Within DFT (PBE), Zn2SSe [P-4m2, #115] is found to have a static dielectric constant of 10.1. Within DFT (PBE), GaAlN2 [P3m1, #156] is found to have a static dielectric constant of 9.7.